cubic TaC (100) deposited on chalcopyrite CuAlTe2 (001) by r2SCAN+rVV10 (remark: this method failed a lab check: work of separation) -> work of separation 0.478 J/m²
fcc Al (111) deposited on monoclinic HfZrO4 (10-2) [ferroelectric hafnia (210)] by r2SCAN+rVV10 (remark: this method failed a lab check: work of separation) -> work of separation 1.17 J/m²
orthorhombic SrBi2Ta2O9 (100) deposited on tetragonal InGaP2 (001) [zincblende (100)] by r2SCAN+rVV10 -> work of separation 1.27 J/m², shortest distance across 1.93 Å, interface dipole 0.632 eV
tetragonal MoO2 (101) deposited on rhombohedral Al4C3 (0001) by r2SCAN+rVV10 (remark: this method failed a lab check: work of separation) -> work of separation 1.55 J/m²
P21/c As2S3(010) on R-3m Bi2Te3(0001) by r2SCAN+rVV10 -> work of separation 0.246 J/m², shortest distance across 3.42 Å, interface dipole 0.111 eV
F-43m AlP(100) on Fm-3m NaH(100) by r2SCAN+rVV10 -> work of separation 1.10 J/m², shortest distance across 1.68 Å, interface dipole 2.50 eV
fcc Pt (100) deposited on orthorhombic V3B4 (001), lattice match 3 by r2SCAN+rVV10 -> work of separation 5.47 J/m², shortest distance across 2.30 Å, contact potential 1.71 eV
cubic CeO2 (111) deposited on rhombohedral RbLuS2 (0001) by r2SCAN+rVV10 -> work of separation 0.383 J/m², shortest distance across 3.22 Å, interface dipole 2.71 eV
cubic YSe (100) deposited on monoclinic NbSb2 (20-1) by r2SCAN+rVV10 -> work of separation 1.41 J/m², shortest distance across 3.01 Å, contact potential -2.15 eV
chalcopyrite-type CuPN2 (100) deposited on hexagonal CdSe (0001)A by r2SCAN+rVV10 -> work of separation 0.796 J/m², shortest distance across 2.24 Å, interface dipole 0.637 eV
cubic BaF2 (110) deposited on c-BN (110) by r2SCAN+rVV10 -> work of separation 0.827 J/m², shortest distance across 1.48 Å, interface dipole -2.60 eV
fcc Pt (110) deposited on tetragonal Si3Ge (112) [diamond structure (110)] by r2SCAN+rVV10 (remark: this method failed a lab check: work of separation) -> work of separation 4.82 J/m²
cubic SrTl (100) deposited on fcc Cu (100), lattice match 4 by r2SCAN+rVV10 -> work of separation 2.11 J/m², shortest distance across 2.54 Å, contact potential -0.656 eV
β-Mo2N (101) deposited on bcc W (110) by r2SCAN+rVV10 -> work of separation 5.42 J/m², shortest distance across 2.46 Å, contact potential -1.38 eV
Au(111) on SnO2(101) (rutile structure) by r2SCAN+rVV10 (remark: this method failed a lab check: a work of adhesion's change between two substrates) -> work of separation 1.03 J/m², work of adhesion (at most twice the metal's surface energy) 1.03 J/m², contact angle 99.3 degrees
cubic Sc3InN (100) deposited on fcc Al (100) by r2SCAN+rVV10 -> work of separation 2.29 J/m², shortest distance across 2.05 Å, contact potential -0.980 eV
tetragonal CdSnP2 (100) deposited on rhombohedral CuGaO2 (01-12) by r2SCAN+rVV10 -> work of separation 0.587 J/m², shortest distance across 2.35 Å, interface dipole 0.0112 eV
tetragonal NiSi3P4 (102) deposited on cubic ZnS (110) by r2SCAN+rVV10 -> work of separation 1.37 J/m², shortest distance across 2.23 Å, interface dipole 0.772 eV
fcc Ag (111) deposited on hexagonal Sc2O2S (0001) by r2SCAN+rVV10 (remark: this method failed a lab check: work of separation) -> work of separation 0.616 J/m²
orthorhombic BiInO3 (110) deposited on orthorhombic CsPbBr3 (010) by r2SCAN+rVV10 -> work of separation 0.798 J/m², shortest distance across 2.32 Å, interface dipole -2.23 eV
cubic MgAu (111) deposited on rhombohedral ZrCl2 (0001) by r2SCAN+rVV10 (remark: this method failed a lab check: work of separation) -> work of separation 0.349 J/m²
rhombohedral Ga2O3 (0001) deposited on trigonal MgO2H2 (0001) by r2SCAN+rVV10 -> work of separation 1.12 J/m², shortest distance across 1.72 Å, interface dipole 3.12 eV
fcc Th (100) deposited on fcc Al (100) by r2SCAN+rVV10 -> work of separation 2.40 J/m², shortest distance across 2.94 Å, contact potential -0.660 eV
cubic LuPd (110) deposited on hexagonal MoN (10-10) by r2SCAN+rVV10 -> work of separation 3.03 J/m², shortest distance across 2.09 Å, contact potential -0.871 eV